Calculated properties

1. CoCrAs2 (space group Pmn21): PBEsol+SOC magnetic moment 0.7 μ_B/atom
2. calcium orthostannate (space group Pbam), Mn_Sn defect, 1 in 8: hybrid DFT (HSE06) length of lattice vector a 5.725 angstrom, b 9.695 angstrom, cell length c 3.239 angstrom, average distance from the dopant site to its 6 nearest neighbors 1.961 angstrom, relative change in mean atomic volume -1.314 %
3. HfZr3N2 (space group P-3m1), neutral Zr interstitial, 36-atom cell: DFT-PBEsol density of states within about 0.4 eV of the Fermi energy 0.687 states/eV per atom
4. CN5H4Cl (space group Cc): DSH calculated maximum gap around the Fermi energy 7.829 eV, calculated energy of the lowest unoccupied state relative to the highest occupied state 7.829 eV